{"compound": "amorphous phase of InGaZnO4 (270 K/ps quench)", "system": "O atom (neighbours Ga at 1.87 Å (which has 4 O), Ga at 1.94 Å (5 O), Zn at 1.99 Å (6 O), Ga at 2.17 Å (4 O); 2.43 Å from the defect) at interstitial H (charge -1; as H on metal; nearest metals Ga at 1.6 Å, Ga at 2.2 Å, In at 2.2 Å, Ga at 2.8 Å and Zn at 3.0 Å)", "method": "HSE06 ΔSCF on r²SCAN geometries", "remark": "not checked against measurements; a learned potential made the glass; usually not the lowest form at this charge; without the cell's charged background, about 0.2 eV higher per unit of positive charge", "O 1s core-level shift (CLS) from the mean O binding energy in the pristine film [eV]": 0.16}